Relaxed structures from a DFT study of these cases:
- N on O's site with added H near the interface of amorphous SiO2 on amorphous InGaZnO4
- N on O's site near the interface of amorphous SiO2 on amorphous InGaZnO4

They can include metastable forms and reference structures, such as a clean host or a free molecule. Learned potentials proposed many of the starting structures, and made any amorphous part.

A periodic cell (Ga20In20NO149Si35Zn20, charge +5), relaxed in HSE06:
245
Lattice="11 0 0 0 11 0 0 0 26.3236" pbc="T T T"
N 5.148 7.107 0.128
Si 9.376 10.046 0.053
O 6.904 1.702 0.232
O 3.944 7.043 0.214
O 7.673 9.759 0.211
O 1.356 7.526 0.447
O 9.726 0.499 0.492
O 4.867 3.389 0.493
Zn 8.912 2.157 0.566
Zn 0.346 5.666 0.573
Ga 6.346 0.061 0.744
O 2.15 2.584 0.772
O 9.394 5.988 0.835
O 2.335 10.505 0.865
O 10.165 9.032 1.075
In 5.744 5.12 1.259
In 9.053 7.549 1.953
Ga 0.903 8.755 1.973
In 1.871 1.034 2.223
O 8.905 3.209 2.191
Zn 2.618 3.923 2.151
O 0.789 4.757 2.268
O 5.938 10.679 2.462
O 4.004 5.225 2.607
O 2.587 8.435 2.842
Zn 4.432 9.398 2.799
Ga 10.506 3.552 2.951
O 0.698 10.289 3.117
O 5.824 2.699 3.215
O 6.582 5.456 3.153
O 10.824 7.49 3.171
O 0.335 1.973 3.316
O 8.039 8.525 3.395
Zn 7.713 2.478 3.466
O 3.402 10.928 3.472
O 2.99 2.554 3.558
Zn 3.465 6.887 3.687
Ga 5.186 4.308 3.796
Zn 7.351 10.276 3.812
In 4.97 1.088 4.133
Zn 0.577 5.856 4.059
Zn 6.649 7.192 4.193
O 4.98 8.098 4.2
O 8.429 0.83 4.257
Ga 2.093 9.879 4.264
O 10.22 4.428 4.607
In 10.515 0.609 4.666
In 9.66 8.077 4.909
O 2.271 6.069 4.963
Ga 2.466 2.131 5.266
O 8.133 6.761 5.33
O 6.124 10.757 5.298
O 1.605 0.507 5.5
O 4.717 4.612 5.513
O 7.161 3.133 5.56
In 8.317 4.809 5.591
O 2.513 8.949 5.738
O 10.326 9.795 5.657
O 4.182 1.834 5.982
Zn 5.078 9.166 6.044
O 10.993 6.93 6.133
Ga 3.071 4.957 6.332
In 7.823 1.184 6.388
O 9.96 1.819 6.362
O 1.806 3.498 6.379
Zn 10.801 3.583 6.468
Ga 1.742 7.471 6.512
Ga 5.562 3.488 6.804
O 6.181 7.988 7.161
O 9.402 4.794 7.378
In 2.004 10.408 7.35
O 2.866 6.358 7.459
Zn 10.008 9.79 7.585
O 4.189 10.123 7.596
O 8.151 10.539 7.586
Ga 4.482 0.936 7.732
O 6.102 1.827 7.663
O 6.572 4.834 7.726
Ga 10.093 6.533 7.739
O 3.943 3.872 7.915
Ga 7.474 8.895 8.039
O 9.146 8.046 8.094
O 1.409 8.535 8.171
O 2.712 1.222 8.32
Zn 10.254 1.562 8.392
Ga 2.307 3.011 8.441
Zn 5.717 6.613 8.431
O 0.276 10.925 8.47
O 8.417 2.214 8.62
O 0.46 3.172 8.77
Ga 7.874 3.996 8.765
O 0.372 6.03 8.934
In 2.251 6.962 9.422
Ga 6.788 1.485 9.541
O 4.288 7.663 9.514
O 5.017 0.705 9.73
Zn 4.742 4.084 9.819
Ga 10.742 4.529 9.819
O 6.846 9.194 9.759
In 4.74 9.618 9.786
O 8.914 4.916 9.993
Zn 0.764 9.598 10.02
O 6.523 3.295 10.104
O 3.023 3.036 10.257
O 6.304 6.216 10.402
O 3.502 5.553 10.543
O 2.792 10.077 10.736
In 2.929 1.089 10.8
O 10.146 10.39 10.825
O 7.553 0.822 11.11
O 1.335 8.012 11.105
Ga 7.93 5.952 11.206
Ga 4.75 6.801 11.237
In 8.232 9.738 11.163
O 0.561 4.966 11.394
O 9.802 2.634 11.502
Zn 2.429 4.305 11.589
O 8.95 7.369 11.724
Ga 10.431 0.922 11.814
O 1.18 1.465 11.956
In 7.81 2.76 11.99
O 4.769 8.537 12.064
In 0.142 6.903 12.378
O 5.593 2.626 12.566
O 7.525 4.756 12.576
In 2.684 8.964 12.718
Zn 10.839 3.827 12.787
O 3.536 0.988 12.93
O 4.488 5.88 13.005
O 7.542 9.45 13.116
O 9.875 0.04 13.426
Si 4.98 1.323 13.431
O 2.383 4.316 13.479
O 2.148 7.001 13.46
Zn 8.566 7.84 13.646
Ga 5.743 9.023 13.628
O 10.236 5.522 13.674
O 10.452 8.409 13.719
O 5.909 0.131 13.778
O 1.348 10.247 13.822
In 6.027 4.934 13.949
Si 3.055 5.723 13.9
In 1.674 1.451 14.007
Zn 7.897 0.196 14.092
O 8.228 2.141 14.078
O 5.262 2.855 14.052
O 10.893 2.595 14.234
Si 10.796 9.9 14.183
O 6.61 7.46 14.417
O 4.074 9.174 14.54
Si 9.48 2.585 15.048
Si 9.875 5.501 15.247
O 3.623 5.699 15.422
O 8.781 6.719 15.494
O 9.201 4.08 15.589
O 10.383 10.07 15.744
O 2.472 1.813 15.774
O 6.601 5.224 15.803
Si 7.157 6.714 15.799
O 0.181 5.761 16.12
Si 4.057 9.59 16.138
O 9.693 1.58 16.279
O 5.379 10.514 16.264
O 7.906 10.784 16.348
O 2.766 10.392 16.642
Si 9.509 0.036 16.697
O 4.459 3.653 16.842
Si 3.719 5.081 16.934
Si 2.542 0.946 17.12
O 6.759 7.499 17.119
O 4.266 8.326 17.087
Si 6.516 0.149 17.189
O 6.29 1.744 17.285
O 2.225 4.937 17.532
Si 0.739 5.565 17.616
Si 4.982 2.53 17.877
O 4.632 5.989 17.926
Si 5.329 7.437 17.91
O 1.212 1.029 18.022
O 3.799 1.434 18.035
O 9.894 10.825 18.23
O 0.793 7.04 18.269
O 10.735 4.617 18.459
O 6.549 10.475 18.634
Si 10.961 0.795 19.007
O 10.143 2.161 19.281
O 5.402 3.219 19.279
O 5.763 8.03 19.348
Si 10.453 3.668 19.733
Si 1.309 7.451 19.729
O 2.775 8.14 19.652
Si 6.007 9.562 19.842
O 3.19 4.127 20.324
O 0.441 0.136 20.388
O 0.317 8.508 20.439
O 4.547 9.99 20.401
Si 4.765 3.965 20.55
O 1.414 6.12 20.633
O 0.749 3.586 20.68
O 9.242 4.263 20.665
O 5.321 5.465 20.829
Si 3.476 8.895 20.908
Si 1.871 4.645 21.065
O 7.042 9.709 21.058
Si 0.755 9.832 21.269
O 2.314 9.693 21.695
O 4.14 7.731 21.843
O 5.033 3.127 21.902
Si 5.109 6.467 22.067
Si 8.953 4.053 22.229
O 6.297 0.938 22.308
O 6.589 7.008 22.41
O 7.623 3.207 22.477
Si 6.93 10.479 22.478
O 2.094 4.71 22.668
O 10.955 9.906 22.661
Si 6.215 2.464 22.751
O 9.014 8.114 22.791
O 10.258 3.471 22.973
O 8.445 10.679 23.028
O 8.682 5.482 23.08
Si 7.977 6.963 23.169
Si 9.557 9.561 23.321
O 4.514 5.637 23.374
O 6.05 9.638 23.527
Si 3.054 5.105 23.867
O 5.851 2.613 24.328
Si 10.716 3.444 24.526
O 2.457 6.461 24.631
O 0.919 2.407 24.77
O 7.654 7.052 24.791
O 3.076 3.85 24.897
O 9.757 9.482 24.922
O 10.995 4.961 25.113
O 2.863 9.153 25.083
O 3.146 1.033 25.192
In 6.35 8.686 25.199
O 9.319 3.139 25.312
In 8.747 5.212 25.387
Si 2.379 2.474 25.48
Si 2.403 7.714 25.583
Si 6.09 2.971 25.865
Si 3.284 10.567 25.893
O 6.973 4.376 26.042
O 4.895 10.232 26.204

A periodic cell (Ga20In20NO149Si35Zn20, charge +5), relaxed in HSE06:
245
Lattice="11 0 0 0 11 0 0 0 26.3236" pbc="T T T"
O 9.899 0.348 0.055
O 7.679 9.737 0.075
N 5.154 7.612 0.263
O 7.241 1.621 0.441
Zn 0.565 5.767 0.474
O 3.905 7.473 0.549
O 1.321 7.617 0.498
Ga 6.396 0.06 0.674
O 2.574 2.659 0.786
O 2.743 10.63 0.928
O 8.584 5.945 1.144
O 5.898 7.325 1.146
O 10.008 8.928 1.114
Zn 9.477 1.373 1.546
In 7.279 4.404 1.897
O 0.833 4.833 2.086
Ga 0.762 8.699 2.107
In 2.03 1.105 2.185
Zn 2.691 4.087 2.195
In 8.814 7.62 2.168
O 8.857 3.166 2.338
O 5.823 10.662 2.327
O 4.007 5.375 2.683
O 0.205 2.013 2.775
Zn 4.375 9.433 2.844
Ga 10.553 3.74 2.878
O 5.926 3.096 2.978
O 2.463 8.51 2.974
O 0.732 10.383 3.013
O 8.825 0.534 3.158
O 10.669 7.582 3.26
O 2.979 2.591 3.529
Zn 7.331 10.407 3.612
O 3.467 10.996 3.591
O 6.863 5.555 3.667
Zn 3.386 6.925 3.663
O 7.898 8.597 3.665
Ga 5.22 4.63 3.827
In 4.936 1.44 3.905
Zn 7.899 2.21 3.972
O 10.08 4.723 4.337
O 4.872 8.179 4.329
Ga 2.075 9.981 4.275
In 10.497 0.654 4.418
Zn 0.437 6.048 4.39
O 6.67 0.777 4.791
Zn 6.577 7.392 4.82
O 2.194 6.244 5.031
In 9.581 8.334 5.032
O 1.475 0.704 5.327
Ga 2.488 2.255 5.31
O 4.562 4.678 5.521
In 8.304 4.914 5.456
O 9.449 2.055 5.568
O 7.011 3.318 5.652
O 8.253 6.94 5.71
O 10.524 9.963 5.708
O 4.217 1.867 5.902
O 2.413 9.15 5.866
O 10.927 7.126 6.198
Zn 4.475 8.812 6.184
O 1.729 3.563 6.33
Ga 2.911 5.055 6.354
In 7.645 1.346 6.656
Ga 1.609 7.686 6.692
Ga 5.421 3.552 6.808
O 7.843 10.299 6.921
O 5.975 7.756 6.964
Zn 10.265 3.03 7.109
In 1.4 10.684 7.253
O 9.218 4.926 7.391
O 2.722 6.487 7.51
Ga 4.381 0.873 7.629
Zn 9.665 9.986 7.575
O 4.469 10.072 7.598
Ga 9.86 6.663 7.688
O 5.925 1.889 7.829
Ga 7.199 8.836 7.814
O 3.789 3.943 7.901
O 6.331 4.855 7.883
O 2.584 1.201 8.034
O 10.71 0.426 8.189
O 8.62 2.48 8.196
O 8.98 8.21 8.187
O 1.301 8.828 8.276
Ga 2.213 2.986 8.385
Zn 5.612 6.589 8.521
O 0.41 3.314 8.713
Ga 7.769 4.046 8.724
O 0.187 6.263 8.935
Zn 9.579 1.293 9.512
In 2.189 6.863 9.511
O 4.192 7.562 9.555
O 6.673 9.024 9.566
Zn 4.705 4.08 9.732
Ga 10.677 4.685 9.701
O 4.691 0.615 9.755
In 4.593 9.527 9.757
Ga 6.315 1.427 9.911
O 7.867 0.505 10.093
O 6.538 3.279 10.073
O 8.852 4.786 10.073
O 2.977 2.912 10.173
Zn 0.843 9.455 10.156
O 6.265 6.181 10.481
O 3.465 5.46 10.594
In 8.274 9.518 10.824
O 2.69 10.017 10.813
O 10.279 10.366 10.829
In 2.943 1.03 10.994
O 1.351 7.846 11.189
O 0.504 4.872 11.335
Ga 7.885 5.886 11.268
Ga 4.721 6.696 11.349
O 9.707 2.254 11.397
Zn 2.347 4.162 11.506
O 8.96 7.322 11.64
O 6.085 1.599 11.929
In 7.799 2.753 12.01
Ga 10.604 0.725 12.101
O 1.223 1.568 12.098
O 4.71 8.462 12.07
In 0.127 6.795 12.47
Zn 10.71 3.692 12.629
O 7.491 4.683 12.63
O 7.519 9.533 12.746
In 2.685 8.835 12.827
O 3.673 1.094 12.962
O 4.524 5.72 13.058
Si 5.242 1.341 13.314
O 2.44 4.1 13.438
O 2.142 6.787 13.479
Zn 8.519 7.989 13.504
Ga 5.739 9.115 13.558
O 9.874 10.886 13.566
O 10.196 5.378 13.654
O 10.409 8.289 13.8
O 1.339 10.088 13.772
Si 3.091 5.546 13.901
O 5.893 10.995 13.927
Zn 7.874 0.114 14.032
O 8.297 2.06 14.019
In 5.954 4.489 14.041
In 2.011 2 14.055
O 10.896 2.577 14.145
O 5.338 2.621 14.243
Si 10.856 9.764 14.289
O 6.757 7.709 14.381
O 4.052 9.094 14.539
Si 9.521 2.519 15.018
Si 9.832 5.419 15.242
O 3.569 5.473 15.432
O 8.771 6.633 15.504
O 9.173 3.988 15.596
O 6.474 5.356 15.706
Si 7.147 6.783 15.694
O 10.455 9.946 15.854
O 2.228 1.926 15.998
O 0.173 5.659 16.095
Si 4.024 9.556 16.116
O 9.779 1.503 16.228
O 5.36 10.427 16.33
O 7.933 10.752 16.278
O 2.741 10.412 16.561
Si 9.531 10.979 16.685
O 4.505 3.566 16.968
Si 3.731 4.967 16.97
O 6.71 7.535 17.033
O 4.173 8.272 17.063
Si 6.55 0.07 17.155
Si 2.488 0.903 17.191
O 6.313 1.65 17.366
O 2.236 4.838 17.57
Si 0.764 5.499 17.585
Si 5.293 7.399 17.825
O 4.622 5.945 17.898
Si 4.992 2.401 17.96
O 3.79 1.327 18.08
O 1.227 0.867 18.2
O 0.848 6.976 18.242
O 9.806 10.844 18.252
O 10.77 4.563 18.452
O 6.68 10.351 18.575
Si 10.897 0.729 19.081
O 5.74 7.936 19.287
O 10.177 2.15 19.387
O 5.388 3.036 19.408
O 2.829 8.227 19.546
Si 1.456 7.376 19.669
Si 6.105 9.443 19.75
Si 10.513 3.674 19.755
O 4.696 9.965 20.383
O 1.79 6.016 20.479
O 0.435 8.323 20.499
O 0.241 10.989 20.468
O 3.214 3.702 20.725
Si 4.807 3.786 20.695
O 9.369 4.403 20.689
O 0.752 3.622 20.776
O 5.125 5.376 20.774
Si 3.529 8.943 20.824
O 7.221 9.515 20.912
Si 1.954 4.582 21.171
Si 0.776 9.711 21.27
O 2.365 9.763 21.595
O 4.094 7.732 21.766
O 6.482 0.802 22.031
Si 5.036 6.453 21.955
O 5.37 3.143 22.079
O 6.572 6.933 22.134
Si 9.078 4.05 22.216
O 7.985 2.909 22.257
Si 7.008 10.314 22.288
Si 6.573 2.264 22.641
O 9.068 7.89 22.635
O 0.018 9.692 22.702
O 2.038 4.894 22.777
Si 7.889 6.878 22.98
O 10.351 3.607 23.114
O 8.493 5.35 23.112
O 8.442 10.403 23.07
O 5.952 9.534 23.215
Si 9.6 9.297 23.277
O 4.519 5.728 23.356
Si 3.103 5.189 23.928
O 6.576 2.224 24.281
O 7.476 7.116 24.583
Si 10.513 3.429 24.696
O 3.203 3.849 24.859
O 2.521 6.427 24.892
O 9.74 9.079 24.882
O 3.015 1.069 25.049
In 6.334 8.864 24.988
O 0.846 2.652 25.11
O 2.886 9.195 25.12
O 9.085 2.812 25.23
O 10.501 4.941 25.414
Si 2.438 2.548 25.495
Si 7.483 2.628 25.533
In 8.489 5.539 25.454
Si 2.556 7.766 25.776
Si 3.38 10.657 25.791
O 5.037 10.444 25.869
O 7.076 4.13 26.104
Si 9.386 9.872 26.242

A periodic cell (Ga20In20NO149Si35Zn20, charge +4, net moment 1 μB), relaxed in HSE06:
245
Lattice="11 0 0 0 11 0 0 0 26.3236" pbc="T T T"
O 9.918 0.362 0.07
O 7.69 9.744 0.102
N 5.322 7.469 0.25
O 7.286 1.63 0.451
Ga 6.404 0.076 0.644
Zn 0.512 5.812 0.552
O 1.361 7.607 0.567
O 2.546 2.653 0.805
O 4.022 7.757 0.756
O 2.876 10.632 0.994
O 9.99 8.92 1.088
O 8.763 5.896 1.169
O 6.1 7.096 1.159
Zn 9.416 1.395 1.537
In 7.249 4.487 1.876
In 8.662 7.669 2.059
Ga 0.682 8.675 2.113
In 1.986 1.093 2.189
Zn 2.637 4.079 2.208
O 0.79 4.854 2.166
O 5.756 10.72 2.287
O 8.797 3.197 2.353
Zn 4.191 9.448 2.531
O 3.943 5.363 2.707
O 0.16 2.02 2.772
Ga 10.492 3.739 2.91
O 5.907 3.09 2.967
O 2.353 8.489 3.013
O 0.689 10.392 2.989
O 8.764 0.549 3.146
O 10.569 7.561 3.222
O 2.945 2.57 3.528
O 7.851 8.622 3.619
Zn 7.252 10.416 3.569
O 3.423 10.963 3.588
O 6.821 5.553 3.666
Zn 3.386 6.953 3.653
Ga 5.178 4.609 3.808
In 4.896 1.397 3.85
Zn 7.809 2.228 3.922
Zn 0.42 6.05 4.282
O 4.825 8.229 4.271
Ga 2.036 9.961 4.266
In 10.449 0.642 4.396
O 10.065 4.702 4.399
Zn 6.517 7.422 4.717
O 6.626 0.774 4.785
O 2.152 6.263 5.03
In 9.539 8.308 4.976
O 1.432 0.683 5.332
Ga 2.456 2.224 5.303
In 8.247 4.954 5.433
O 4.53 4.67 5.507
O 9.442 2.044 5.57
O 6.993 3.322 5.643
O 8.161 6.976 5.676
O 10.46 9.948 5.678
O 4.197 1.86 5.878
O 2.366 9.14 5.866
Zn 4.466 8.851 6.112
O 10.88 7.127 6.182
O 1.702 3.547 6.317
Ga 2.879 5.037 6.326
In 7.639 1.358 6.616
Ga 1.595 7.628 6.629
Ga 5.398 3.549 6.784
Zn 10.241 3.109 7.042
O 5.924 7.79 6.979
O 7.821 10.329 6.968
In 1.413 10.635 7.253
O 9.178 4.944 7.367
O 2.699 6.448 7.502
Zn 9.651 9.962 7.54
Ga 4.353 0.884 7.584
O 4.394 10.082 7.562
Ga 9.849 6.669 7.685
O 5.913 1.876 7.813
O 6.311 4.864 7.844
Ga 7.18 8.833 7.806
O 3.772 3.913 7.887
O 2.558 1.197 8.013
O 8.614 2.484 8.175
O 8.945 8.196 8.19
O 10.744 0.299 8.291
O 1.312 8.767 8.279
Ga 2.181 2.975 8.368
Zn 5.571 6.58 8.483
O 0.371 3.297 8.688
Ga 7.751 4.056 8.688
O 0.167 6.246 8.928
Zn 9.594 1.323 9.475
In 2.163 6.9 9.484
O 4.184 7.568 9.544
O 6.661 9.121 9.556
O 4.668 0.623 9.736
Zn 4.663 4.08 9.712
Ga 10.662 4.67 9.695
In 4.558 9.539 9.705
Ga 6.276 1.463 9.852
O 6.501 3.307 10.031
O 8.836 4.766 10.05
Zn 0.805 9.474 10.122
O 7.862 0.637 10.204
O 2.935 2.913 10.164
O 6.272 6.213 10.467
O 3.449 5.471 10.577
In 8.243 9.594 10.815
O 2.67 10.023 10.788
O 10.248 10.348 10.87
In 2.938 1.033 10.993
O 1.327 7.863 11.181
O 0.487 4.872 11.328
Ga 7.879 5.86 11.256
Ga 4.716 6.699 11.329
O 9.742 2.27 11.392
Zn 2.331 4.179 11.494
O 8.972 7.27 11.66
O 6 1.674 11.918
In 7.798 2.688 11.94
Ga 10.598 0.724 12.108
O 1.222 1.55 12.105
O 4.694 8.457 12.066
In 0.105 6.799 12.452
Zn 10.688 3.7 12.626
O 7.503 4.623 12.594
O 7.517 9.53 12.737
In 2.671 8.832 12.806
O 3.649 1.074 12.976
O 4.537 5.703 13.041
Si 5.216 1.35 13.316
O 2.446 4.097 13.426
O 2.151 6.78 13.455
Zn 8.516 7.983 13.48
Ga 5.731 9.113 13.539
O 9.872 10.891 13.584
O 10.225 5.376 13.673
O 10.401 8.287 13.811
O 1.336 10.074 13.779
O 5.896 -0.001 13.89
Si 3.103 5.543 13.884
Zn 7.87 0.11 14.039
O 8.288 2.057 14.001
In 5.974 4.446 14.002
In 2.005 2.008 14.053
O 10.889 2.577 14.138
O 5.298 2.606 14.284
Si 10.852 9.76 14.297
O 6.759 7.716 14.369
O 4.058 9.097 14.534
Si 9.51 2.517 15.004
Si 9.836 5.415 15.251
O 3.564 5.478 15.422
O 8.767 6.623 15.5
O 9.164 3.984 15.589
O 6.46 5.353 15.662
Si 7.142 6.774 15.671
O 10.46 9.951 15.866
O 2.208 1.932 15.999
O 0.161 5.652 16.132
Si 4.039 9.57 16.105
O 9.776 1.512 16.224
O 5.368 10.458 16.313
O 7.939 10.764 16.28
O 2.75 10.419 16.545
Si 9.537 10.991 16.691
O 4.525 3.573 16.966
Si 3.746 4.971 16.956
O 6.718 7.521 17.018
O 4.199 8.301 17.07
Si 6.556 0.081 17.158
Si 2.489 0.903 17.183
O 6.321 1.659 17.395
O 2.256 4.82 17.563
Si 0.786 5.482 17.606
Si 5.309 7.408 17.824
O 4.625 5.96 17.883
Si 4.99 2.409 17.968
O 3.79 1.332 18.068
O 1.24 0.844 18.203
O 0.894 6.954 18.27
O 9.808 10.866 18.261
O 10.814 4.544 18.49
O 6.694 10.344 18.565
Si 10.922 0.714 19.102
O 5.774 7.937 19.283
O 10.242 2.144 19.439
O 5.345 3.038 19.425
O 2.883 8.207 19.558
Si 1.511 7.357 19.694
Si 10.561 3.672 19.805
Si 6.138 9.443 19.757
O 4.73 9.966 20.384
O 1.854 6.013 20.521
O 0.486 8.306 20.511
O 0.269 10.956 20.476
Si 4.819 3.784 20.739
O 9.384 4.387 20.702
O 5.135 5.375 20.774
Si 3.58 8.931 20.834
O 0.779 3.662 20.852
O 3.231 3.693 20.877
O 7.254 9.524 20.91
Si 1.983 4.61 21.282
Si 0.828 9.691 21.287
O 2.418 9.762 21.591
O 4.158 7.738 21.785
Si 5.083 6.442 21.972
O 6.481 0.76 22.105
O 5.441 3.138 22.087
O 6.627 6.895 22.127
Si 9.101 4.038 22.233
O 8.038 2.865 22.272
Si 7.097 10.293 22.317
O 9.103 7.907 22.625
Si 6.618 2.239 22.667
O 0.104 9.652 22.729
O 2.057 4.988 22.879
Si 7.937 6.884 22.992
O 8.582 10.473 22.963
O 10.38 3.606 23.126
O 8.533 5.346 23.107
Si 9.653 9.31 23.265
O 6.165 9.432 23.285
O 4.572 5.708 23.363
Si 3.173 5.216 24.019
O 6.612 2.238 24.304
O 7.56 7.106 24.591
Si 10.548 3.455 24.709
O 3.249 3.817 24.872
O 9.737 9.117 24.87
O 2.988 1.048 25.084
O 0.866 2.655 25.108
O 2.733 6.421 25.074
In 6.256 8.743 25.097
O 2.899 9.182 25.185
O 9.115 2.852 25.255
O 10.556 4.964 25.416
Si 2.449 2.542 25.51
In 8.532 5.543 25.474
Si 7.514 2.651 25.553
O 5.069 10.5 25.808
Si 3.416 10.643 25.805
Si 2.714 7.767 25.975
O 7.091 4.151 26.109
Si 9.381 9.895 26.235

A periodic cell (Ga20In20NO149Si35Zn20, charge +4, net moment 1 μB), relaxed in HSE06:
245
Lattice="11 0 0 0 11 0 0 0 26.3236" pbc="T T T"
N 5.111 7.185 0.141
Si 9.409 10.021 0.079
O 7.003 1.692 0.245
O 7.713 9.787 0.255
O 4.87 3.227 0.447
O 9.85 0.468 0.458
O 1.329 7.539 0.533
O 3.998 7.584 0.508
Zn 9 2.11 0.603
Zn 0.308 5.705 0.598
Ga 6.371 0.077 0.753
O 2.142 2.589 0.798
O 9.347 6.001 0.832
O 10.11 8.974 1.118
O 2.88 10.591 1.065
In 5.592 5.03 1.17
In 8.931 7.505 1.994
Ga 0.753 8.653 2.119
O 8.884 3.198 2.19
Zn 2.484 3.936 2.22
In 1.925 1.041 2.269
O 0.71 4.792 2.302
O 5.842 10.697 2.426
O 3.913 5.218 2.546
Zn 4.22 9.479 2.651
O 2.435 8.432 2.943
Ga 10.458 3.563 2.99
O 6.469 5.492 3.009
O 0.677 10.325 3.075
O 5.779 2.719 3.182
O 10.694 7.453 3.234
O 0.327 1.989 3.302
O 7.962 8.546 3.4
Zn 7.673 2.51 3.475
O 2.968 2.575 3.585
O 3.356 10.943 3.633
Zn 3.419 6.909 3.692
Ga 5.122 4.327 3.751
Zn 7.272 10.287 3.78
In 4.966 1.101 4.141
Zn 6.539 7.198 4.105
O 4.903 8.156 4.118
O 8.395 0.822 4.204
Zn 0.496 5.853 4.168
Ga 2.008 9.887 4.322
In 10.475 0.615 4.63
O 10.149 4.413 4.644
O 2.251 6.048 4.96
In 9.539 8.062 4.986
O 8.037 6.701 5.203
Ga 2.451 2.112 5.295
O 6.112 10.768 5.3
O 1.544 0.514 5.528
O 7.125 3.093 5.51
O 4.705 4.627 5.481
O 10.335 9.775 5.605
In 8.217 4.802 5.711
O 2.474 8.946 5.776
O 4.184 1.859 5.986
Zn 5.031 9.158 6.001
O 10.974 6.912 6.126
O 9.934 1.804 6.332
Ga 3.061 4.956 6.331
In 7.808 1.176 6.365
O 1.793 3.497 6.381
Zn 10.783 3.564 6.454
Ga 1.714 7.47 6.546
Ga 5.522 3.457 6.776
O 6.158 7.965 7.11
O 9.427 4.789 7.389
In 2.002 10.401 7.379
O 2.839 6.349 7.468
Zn 10.01 9.798 7.547
O 8.149 10.516 7.532
O 6.092 1.804 7.644
O 6.627 4.82 7.617
O 4.185 10.099 7.586
Ga 4.48 0.904 7.742
Ga 10.113 6.516 7.762
O 3.946 3.885 7.901
O 9.122 8.031 7.951
Ga 7.445 8.889 7.982
O 1.388 8.523 8.2
O 2.713 1.221 8.277
Zn 10.248 1.562 8.386
Ga 2.307 2.997 8.445
Zn 5.718 6.631 8.448
O 0.257 10.922 8.451
O 8.414 2.215 8.562
O 0.459 3.163 8.763
Ga 7.867 3.991 8.76
O 0.379 6.023 8.957
Ga 6.777 1.485 9.498
In 2.265 6.951 9.453
O 4.297 7.641 9.521
O 5.013 0.683 9.717
O 6.861 9.163 9.714
Zn 4.733 4.08 9.836
Ga 10.74 4.507 9.829
In 4.747 9.591 9.837
O 6.516 3.305 10.019
O 8.917 4.918 9.97
Zn 0.8 9.608 10.039
O 3.031 3.026 10.241
O 6.315 6.195 10.399
O 3.514 5.541 10.572
O 2.79 10.095 10.744
O 10.195 10.395 10.829
In 3.01 1.103 10.896
O 7.599 0.804 11.003
O 1.346 8.008 11.115
In 8.268 9.747 11.091
Ga 7.938 5.916 11.237
Ga 4.778 6.762 11.297
O 0.571 4.949 11.394
O 9.805 2.613 11.469
Zn 2.426 4.279 11.599
O 8.98 7.336 11.718
Ga 10.478 0.924 11.83
O 1.213 1.5 11.971
In 7.8 2.706 11.955
O 4.773 8.545 12.028
In 0.147 6.9 12.392
O 5.698 2.636 12.541
O 7.573 4.703 12.571
In 2.685 8.959 12.74
Zn 10.799 3.814 12.766
O 3.586 1.088 12.968
O 4.555 5.827 13.049
O 7.588 9.489 13.015
O 9.897 0.057 13.429
O 2.189 6.967 13.421
Si 5.049 1.461 13.495
O 2.452 4.273 13.485
O 5.915 0.139 13.649
Zn 8.552 7.883 13.622
Ga 5.749 9.144 13.569
O 10.289 5.501 13.683
O 10.467 8.425 13.724
In 5.939 4.439 13.845
O 1.364 10.273 13.823
Si 3.1 5.7 13.901
Zn 7.889 0.201 14.033
In 1.742 1.516 14.023
O 8.242 2.132 14.073
O 10.899 2.598 14.219
Si 10.815 9.919 14.188
O 6.588 7.661 14.407
O 4.05 9.225 14.494
O 5.113 2.599 14.678
Si 9.493 2.58 15.039
Si 9.824 5.499 15.228
O 8.684 6.676 15.369
O 3.519 5.709 15.462
O 9.181 4.069 15.581
O 6.451 5.229 15.575
Si 7.04 6.692 15.638
O 10.392 10.086 15.753
O 2.301 1.855 15.886
Si 4.067 9.633 16.086
O 0.072 5.816 16.17
O 5.366 10.598 16.184
O 9.724 1.601 16.291
O 7.909 10.83 16.313
O 2.768 10.404 16.622
Si 9.51 0.059 16.692
O 4.394 3.677 16.942
Si 3.64 5.094 16.96
O 4.329 8.38 17.037
Si 6.509 0.19 17.133
O 6.74 7.343 17.067
Si 2.51 0.929 17.166
O 6.286 1.776 17.319
O 2.145 4.931 17.56
Si 0.677 5.593 17.639
Si 4.957 2.526 17.909
O 4.526 6.032 17.946
Si 5.328 7.42 17.858
O 3.796 1.406 18.049
O 1.239 0.931 18.156
O 9.858 10.85 18.241
O 0.784 7.067 18.292
O 10.684 4.659 18.513
O 6.543 10.455 18.548
Si 10.929 0.775 19.065
O 10.171 2.178 19.322
O 5.38 3.18 19.329
O 5.791 8.014 19.293
O 2.807 8.192 19.623
Si 1.356 7.474 19.728
Si 10.444 3.691 19.774
Si 6.059 9.542 19.77
O 3.169 4.047 20.446
O 4.63 9.988 20.398
O 0.326 0.121 20.482
O 0.365 8.504 20.476
Si 4.755 3.93 20.597
O 1.514 6.15 20.631
O 9.213 4.255 20.703
O 0.716 3.661 20.755
O 5.287 5.445 20.823
Si 3.525 8.923 20.883
O 7.156 9.698 20.934
Si 1.876 4.679 21.139
Si 0.79 9.827 21.31
O 2.373 9.755 21.657
O 4.162 7.744 21.822
O 5.075 3.107 21.948
Si 5.115 6.467 22.049
O 6.392 0.905 22.21
Si 8.965 4.042 22.269
O 6.62 6.968 22.351
Si 7.049 10.453 22.358
O 7.656 3.182 22.544
Si 6.262 2.4 22.744
O 2.068 4.828 22.749
O 9.042 8.084 22.781
O 0.063 9.809 22.75
O 8.559 10.663 22.929
O 10.274 3.478 23.015
O 8.685 5.468 23.12
Si 7.981 6.952 23.152
Si 9.614 9.517 23.321
O 4.528 5.654 23.366
O 6.19 9.571 23.388
Si 3.082 5.167 23.932
O 5.895 2.446 24.325
Si 10.737 3.476 24.564
O 0.949 2.449 24.793
O 2.604 6.495 24.815
O 7.637 7.064 24.771
O 3.108 3.877 24.924
O 9.705 9.435 24.934
O 10.994 4.999 25.137
In 6.5 8.781 25.139
O 3.14 1.049 25.193
O 2.804 9.22 25.193
O 9.348 3.152 25.364
In 8.712 5.199 25.404
Si 2.407 2.502 25.511
Si 6.131 2.894 25.835
Si 2.464 7.755 25.755
Si 3.435 10.609 25.887
O 6.897 4.371 25.969
O 5.073 10.279 25.967
